DFT results

formula  symmetry  functional  remark  highest zone-center phonon [cm-1]
Ag5 F2 H3  C2/m, #12  PET-MAD-S 1.6 (machine-learned potential)  without LO-TO splitting  812